First-principles data

At the RPBE level, Sn replacing Ni at the (110) twin boundary in NiSi with the MnP structure (areal solute density 1/0.68 nm⁻²) (remark: not checked against measurements; the fracture surfaces are metastable) shows a Rice-Wang strengthening energy per solute atom (positive = strengthening, negative = embrittling), solute left at its as-cleaved site of -3.37 eV.
According to B2GP-PLYP-D3(BJ)//ωB97X-D3(BJ), the gas-phase dissociative ionization e⁻ + MeCpH → C6H7⁺ (SMILES [CH2]C1=CC=CC1) + H + 2 e⁻ (parent molecule: 1-methylcyclopentadiene) (remark: this method's mean absolute error is over its lab check's limit) has a 0 K thermochemical threshold energy of 10.24 eV.
At the HSE06 (partly with r2SCAN force constants) + T-matrix and Boltzmann transport level, Sc on Zn's site in ZnInGaO4 [R3m] (ordered model, charge +1, no free-carrier scattering, 1e20 defects/cm³, 300 K, relaxation-time approximation) (remark: the same calculation in r2SCAN missed its lab check on dopants that give free carriers; the defect's scattering is probably a little low; the real, disordered material conducts heat much less well) shows an upper cutoff frequency for 50% of the cumulative phonon thermal conductivity of 1.8 THz and a MFP below which phonons contribute 50% of the lattice thermal conductivity of 180 nm.
According to r2SCAN+rVV10, RuCpEt(CO)2 adsorbed on TiN(111), with a full layer of NH in the places of the next N (molecular adsorption, coverage 1.08 nm⁻²) (remark: an idealized termination) has an adsorption-induced deformation energy of the surface of 0.04 eV, a deformation energy of the adsorbate of 0.01 eV, an interaction energy of the strained adsorbate and surface in the distortion/interaction analysis of -0.75 eV and a change in nonlocal dispersion energy on adsorption of -0.55 eV.
According to PBEsol ΔSCF on r2SCAN geometries, Al on Si's site next to C on N's site in β-Si3N4 [P63/m] (charge 0, on the N site with 3 Si at 1.73 Å, atom: Al with 3 N at 1.82 Å and 1 C at 1.98 Å, part of the defect) (remark: such values missed their lab check, which had only other elements) has an Al 2p BE shift referenced to the aluminum-on-silicon defect with charge -1 of 0.31 eV.
According to ωB97M-V/SMD//B3LYP-D4 with no outer waters, the aqueous conversion of [Ni(OH)2(H2O)4]⁺ (octahedral, doublet) to [NiO(H2O)5]⁺ (octahedral, quartet) (stoichiometry completed with H₂O(l)) (remark: not checked against measurements) has a change in standard Gibbs free energy at 25 °C of -7.7 kJ/mol.
According to ωB97M-V//ωB97X-D3(BJ), the gas-phase dissociative electron attachment e⁻ + Ta(NtBu)F2 → Ta(NtBu)F + F⁻ (remark: not checked against measurements; spin-contaminated) has a 0 K thermochemical threshold energy of 3.23 eV.
At the ωB97M-V//r2SCAN+rVV10 level, the reaction WCl5 → WCl4* + Cl* on a-HfO₂ with an OH site density of 6.7 sites/nm² (slab cell with a surface area of 1.19 nm²) (remark: r2SCAN+rVV10 missed its lab check on barriers; a higher saddle may lie on the way; includes a rearrangement of the surface; one patch of a glass that a learned potential made; other bonds change too) shows an activation barrier from the adsorbed state of 0.41 eV.
At the LC-ωPBE-D3(BJ)/SMD//B3LYP-D4 level, the cleavage by aqueous H₃PO₄ of the Si-O bond of the Si(OH)₂-O unit in cyclic Si(OH)₂O(SiH₂O) (a model cluster for strained SiO₂) (3 additional explicit H₂O, etchant at 1 mol L⁻¹, associative reaction path) (remark: this method missed its lab check) shows a Gibbs energy change ΔG for forming the prereaction complex from the separated reactants at 25 °C of 19.0 kJ/mol, a free energy of the Si–O bond-forming transition state TS1 relative to the isolated reactants at 25 °C of 25.3 kJ/mol, a relative free energy ΔG of the adduct IM1 at 25 °C (separated reactants taken as zero) of -6.6 kJ/mol, a Gibbs free energy change from the separated reactants to the second intermediate, an adduct, at 25 °C of 14.0 kJ/mol, a G(TS3) − G(separated reactants) at 25 °C for Si–O bond breaking with 2 H transfers of 19.3 kJ/mol and a Gibbs energy ΔG of the post-reactive complex relative to the reactants at infinite separation (25 °C) of -85.2 kJ/mol.
According to transition-state theory on ωB97M(2)//PBE0-D3(BJ), the gas-phase reaction GeMe3(NEtMe) → GeHMe3 + MeN=CHMe (remark: not checked against measurements) has a log10 of the HPL rate constant k∞ in s⁻¹ at 200 °C of -21.9, a log10 of the HPL rate constant k∞ in s⁻¹ at 300 °C of -15.7 and a log10 of the HPL rate constant k∞ in s⁻¹ at 400 °C of -11.3.
According to GGA-PBEsol, the band of the scissor of SiH2 bonded to C and Si (one mode per cell) at the reacting site after the step SiH3CH3(g) → SiH2CH3* + H* (at two bonded surface atoms (bare Si and bare Si)) on Si(110) surface with all other sites capped by H (A_cell = 1.3 nm²) (remark: the product may have lower forms) has a harmonic wavenumber of 878 1/cm.
At the r2SCAN meta-GGA level, carbon replacing aluminum (C_{Al}) in wurtzite AlN (charge +1, C3v symmetry, local vibrational mode: the only one, mostly of atoms other than the defect's C, in a phonon gap) shows a mode kinetic energy fraction on N at 1.57 Å from the defect's C of 0.20, a fraction of the mode's kinetic energy localized on the defect's C atom of 0.09, a highest single-atom kinetic energy fraction of the mode among 3 N neighbors at 1.58 Å from the defect C atom of 0.07, a KE(N)/KE(mode) for N at 1.58 Å from defect C (2nd highest ratio of 3 such atoms) of 0.07 and a fractional contribution to the mode's kinetic energy from the 3rd largest contributor of 3 nitrogen atoms 1.58 Å from the defect's carbon of 0.07.